Computed values

Formula, System, Functional, Remark, Result
amorphous HfO2 between TiN(001) electrodes with 5.2 more O per nm², "F on O's site (1.9 Å into the amorphous HfO2 from the electrode's outer plane; nearest its centre are F at 0.0 Å, Ti at 1.9 Å and Hf at 2.6 Å) in a stack", PBEsol on r²SCAN geometries, "atoms' shifts narrowly missed their lab check; one small model of the interface; the stack has a lower, rebuilt form", "initial-state O 1s binding energy shift due to the defect, for a single atom 3.0 Å from the defect centre 0.02 eV; initial-state N 1s binding energy shift due to the defect, for a single atom 3.1 Å from the defect centre 0.12 eV; mean initial-state O 1s core-electron binding energy shift (ΔCEBE) induced by the defect on 3 atoms lying 3.2 Å from its centre 0.04 eV; initial-state O 1s binding energy shift due to the defect, for a single atom 3.3 Å from the defect centre 0.04 eV; mean initial-state Ti 2p core-electron binding energy shift (ΔCEBE) induced by the defect on 2 atoms lying 3.3 Å from its centre 0.09 eV; initial-state Hf 4f binding energy shift due to the defect, for a single atom 3.3 Å from the defect centre 0.05 eV"
amorphous HfO2 on amorphous SiO2, "interstitial H (charge -1; 2.3 Å into the amorphous SiO2 from the interface; nearest its centre are H at 0.0 Å, Si at 1.5 Å and O at 2.4 Å) in a stack", PBEsol on HSE06 geometries, atoms' shifts narrowly missed their lab check; one small model of the interface, "initial-state O 1s binding energy shift due to the defect, for a single atom 2.7 Å from the defect centre -0.47 eV; initial-state O 1s binding energy shift due to the defect, for a single atom 2.8 Å from the defect centre -0.23 eV; initial-state Si 2p binding energy shift due to the defect, for a single atom 2.8 Å from the defect centre -0.86 eV; initial-state Si 2p binding energy shift due to the defect, for a single atom 3.0 Å from the defect centre -0.13 eV; initial-state O 1s binding energy shift due to the defect, for a single atom 3.1 Å from the defect centre -0.23 eV; initial-state Si 2p binding energy shift due to the defect, for a single atom 3.1 Å from the defect centre -0.38 eV"
SiO2 on Si(001) under 1.5% biaxial tension, "O dangling bond (backed by one Si) (charge -1; 5.5 Å into the amorphous SiO2 from the interface; nearest its centre are O at 0.0 Å, Si at 1.5 Å and O at 2.7 Å) in a stack", PBEsol on HSE06 geometries, atoms' shifts narrowly missed their lab check; one small model of the interface, "defect-induced initial-state O 1s binding-energy shift for one atom 3.0 Å from the defect center (lower-valued of 2 site types at that distance) -1.10 eV; initial-state O 1s core-level shift (CLS) in binding energy due to the defect for a single atom at 3.0 Å from its centre (higher in value of 2 inequivalent sites there) -0.88 eV; defect-induced initial-state Si 2p binding-energy shift for one atom 3.3 Å from the defect center (lower-valued of 2 site types at that distance) -1.07 eV; initial-state Si 2p core-level shift (CLS) in binding energy due to the defect for a single atom at 3.3 Å from its centre (higher in value of 2 inequivalent sites there) -0.85 eV; initial-state Si 2p binding energy shift due to the defect, for a single atom 3.4 Å from the defect centre -1.05 eV; initial-state O 1s binding energy shift due to the defect, for a single atom 3.6 Å from the defect centre -0.79 eV"
HfO2/SiO2 on Si(110), "O vacancy (charge 0; 1.6 Å into the amorphous SiO2 from the SiO2/HfO2 interface nearest the channel's upper face; nearest its centre are Si at 1.4 Å, Si at 1.4 Å and O at 2.1 Å) in a stack", PBEsol on HSE06 geometries, atoms' shifts narrowly missed their lab check; one small model of the interface, "initial-state O 1s binding energy shift due to the defect, for a single atom 2.8 Å from the defect centre -0.03 eV; initial-state O 1s binding energy shift due to the defect, for a single atom 2.9 Å from the defect centre 0.17 eV; initial-state Si 2p binding energy shift due to the defect, for a single atom 3.1 Å from the defect centre 0.07 eV; initial-state O 1s binding energy shift due to the defect, for a single atom 3.1 Å from the defect centre 0.03 eV; initial-state Si 2p binding energy shift due to the defect, for a single atom 3.3 Å from the defect centre 0.05 eV; initial-state O 1s binding energy shift due to the defect, for a single atom 3.3 Å from the defect centre 0.06 eV"
SiO₂/4H-SiC(112̄0) interface, "O vacancy (charge 0; 0.6 Å into the amorphous SiO2 from the interface; nearest its centre are C at 1.3 Å, Si at 1.4 Å and O at 2.3 Å) in a stack", PBEsol on HSE06 geometries, atoms' shifts narrowly missed their lab check; one small model of the interface, "initial-state O 1s core-level shift (CLS) in binding energy due to the defect for a single atom at 2.6 Å from its centre (higher in value of 2 inequivalent sites there) 0.15 eV; initial-state Si 2p binding energy shift due to the defect, for a single atom 2.6 Å from the defect centre 0.20 eV; initial-state C 1s binding energy shift due to the defect, for a single atom 2.8 Å from the defect centre -0.11 eV; initial-state O 1s binding energy shift due to the defect, for a single atom 2.9 Å from the defect centre 0.02 eV; initial-state Si 2p binding energy shift due to the defect, for a single atom 2.9 Å from the defect centre 0.08 eV; initial-state Si 2p binding energy shift due to the defect, for a single atom 3.4 Å from the defect centre -0.01 eV"
a-Al₂O₃ on a-InGaZnO₄, "O vacancy with added N (charge -1; 2.5 Å into the amorphous InGaZnO4 from the interface; nearest its centre are N at 0.0 Å, Ga at 1.9 Å and Zn at 1.9 Å) in a stack", PBEsol on HSE06 geometries, atoms' shifts narrowly missed their lab check; one small model of the interface; includes a wider rearrangement of the stack, "initial-state O 1s binding energy shift due to the defect, for a single atom 3.1 Å from the defect centre -0.30 eV; initial-state O 1s binding energy shift due to the defect, for a single atom 3.2 Å from the defect centre -0.35 eV; initial-state O 1s binding energy shift due to the defect, for a single atom 3.3 Å from the defect centre -0.02 eV; defect-induced initial-state O 1s binding-energy shift for one atom 3.4 Å from the defect center (3rd highest value among 3 site types at that distance) -0.95 eV; defect-induced O 1s core-level binding energy shift (initial-state approximation, single atom at 3.4 Å from the defect centre, 2nd highest in value of 3 groups there) -0.24 eV; initial-state O 1s core-level shift (CLS) in binding energy due to the defect for a single atom at 3.4 Å from its centre (highest in value of 3 inequivalent sites there) -0.17 eV"
a-Al₂O₃ on a-InGaZn₄O₇, "Si on Zn's site with added H (charge +3; 2.3 Å into the amorphous InGaZn4O7 from the interface; nearest its centre are O at 1.6 Å, Zn at 1.9 Å and Zn at 2.1 Å) in a stack", PBEsol on HSE06 geometries, atoms' shifts narrowly missed their lab check; one small model of the interface; includes a wider rearrangement of the stack, "initial-state O 1s binding energy shift due to the defect, for a single atom 1.6 Å from the defect centre 1.16 eV; initial-state Zn 2p binding energy shift due to the defect, for a single atom 1.9 Å from the defect centre 1.22 eV; initial-state Zn 2p binding energy shift due to the defect, for a single atom 2.1 Å from the defect centre 1.19 eV; initial-state O 1s binding energy shift due to the defect, for a single atom 2.3 Å from the defect centre 0.91 eV; initial-state O 1s binding energy shift due to the defect, for a single atom 2.4 Å from the defect centre 1.31 eV; initial-state O 1s binding energy shift due to the defect, for a single atom 2.5 Å from the defect centre 1.64 eV"